{"compound": "reaction MoCp2Cl2(g) + 10/9 O3(g) → Mo(s) + 4/3 CpH(g) + 10/3 CO(g) + 2 HCl(g)", "method": "optB88-vdW//rev-vdW-DF2", "remark": "this method missed its lab check, putting depositions too far uphill", "ΔE_elec of reaction [eV]": -3.34, "ΔG at 200 °C with each gas at 1 bar [eV]": -7.25, "ΔG at 300 °C with each gas at 1 bar [eV]": -7.97, "ΔG at 400 °C with each gas at 1 bar [eV]": -8.69}
{"compound": "reaction W((CH3)3CN)2(N(CH3)2)2(g) + 12 H2O(g) → W(s) + 12 CO(g) + 27 H2(g) + 2 N2(g)", "method": "RPBE//rev-vdW-DF2", "remark": "this method missed its lab check, putting depositions too far uphill", "ΔE_elec of reaction [eV]": 23.23, "ΔG at 200 °C with each gas at 1 bar [eV]": -0.02, "ΔG at 300 °C with each gas at 1 bar [eV]": -3.64, "ΔG at 400 °C with each gas at 1 bar [eV]": -7.31}